ZnHgSe2 (Cm) by SOGGA11 => volume 28.1 Å^3/atom